Computed values

Crystal  Space group  Theory  Remark  Mixing energy relative to SrCaI4 and SrCaBr4 in the P2/m structure [meV atom⁻¹]
ordered Sr0.5Ca0.5I0.25Br1.75  Cm  r²SCAN  doubtful: it includes the strain energy of another functional's geometry  1.725